Simulation summary

compound & space group & method & E_form [eV per atom] \\
\hline
CsIrTe2 & R3m & r2SCAN+rVV10 & -0.63 \\
Ba8RhPd2Ag & P2/m & DFT (r2SCAN) & -0.33 \\
Y6AsN2S2 & C2/m & DFT (r2SCAN) & -1.79 \\
LaSiBi & Cmcm & r2SCAN+rVV10 & -0.74 \\
PdSc₃O₆ & R3̄ & DFT (r2SCAN) & -2.96 \\
ZrCrAl & Imma & DFT (r2SCAN) & -0.30 \\
Sc₄Ir₇P₆ & Im3̄m & DFT (r2SCAN) & -1.05 \\
C10H8N2O4S & P-1 & r2SCAN+rVV10 & -0.30 \\
KLiMoO₄ & Cc & DFT (r2SCAN) & -2.31 \\
CdScO(AsO4) & C2/c & DFT (r2SCAN) & -2.17 \\
FePd₄Au₃ & P4/mmm & DFT (r2SCAN) & -0.13 \\
Hf₅CN₄ & I4/m & DFT (r2SCAN) & -1.77 \\